Crystal & Space group & Case & Method & Remark & Result \\
\hline
orthorhombic CaNbO$_3$ & - & - & PBEsol+DMFT & - & calculated electronic band gap 0.0 eV \\
CdZn$_2$Se$_3$ & P2$_1$/m, #11 & two-dimensional crystal, 1L & optPBE-vdW & - & ionisation energy 6.2 eV \\
PdNi$_2$Al$_3$ & P4/mmm, #123 & - & r2SCAN-L & doubtful: it includes the strain energy of another functional's geometry & E$_f$ -0.7 eV/atom \\
Ta3Si5C8 & P3m1 & N substituting for C (site 3 of 8), 12.5% N & rSCAN & - & electronic density of states near the Fermi level (within about 0.4 eV) 0.303 states/eV per atom \\
ordered Sn$_{0.125}$Ge$_{0.875}$S$_{0.25}$Se$_{0.5}$Te$_{0.25}$ & I4mm, #107 & - & DFT (PBEsol) & doubtful: the cell and its end members may not have kept one structure & alloy formation enthalpy from the P4mm parent compounds Sn$_4$SSe$_2$Te and Ge$_4$SSe$_2$Te -2.380 meV per atom \\
HfSnS$_3$Te & Cm, #8 & neutral S-on-Te antisite defect (next to 3 Hf), 24-atom simulation cell & rVV10 & - & electronic density of states near the Fermi level (within about 0.4 eV) 0.142 states/eV per atom \\
monoclinic Mo4ReS8Se2 & Cm & - & rVV10 & - & frequency of the lowest Γ-point optical mode (negative values denote imaginary frequencies) 58.72 cm-1 \\
La5Ag3 & P4/mmm & (110) surface, 13.3 Å film & MACE-MPA-0 (machine-learned potential) & - & surface energy 0.7 J/m² \\